Computed values

the aqueous equilibrium [VO(H2O)5]²⁺ + C6H5O7³⁻ ⇌ [VO(C6H5O7)(H2O)2]⁻ + 3 H2O, ligand, in any protonation state: citrate by ωB97M-V/SMD//B3LYP-D4 with 12 explicit outer waters (remark: this method missed its lab check; the method's mean absolute error on like measurements is 2.5 log units; a structure keeps a stray imaginary mode) -> log10 of the stability constant at 25 °C 12.4, standard Gibbs free energy of reaction at 25 °C -70.9 kJ/mol